compound, symmetry, case, theory, result
InTaAs2Cl2, Pm, biaxially strained by +0.8% in the (001) plane, optB88-vdW, average volume per atom 27 A^3/atom
HgBr2, -, isolated sheet, LDA, ionization potential (IP) 7.0 eV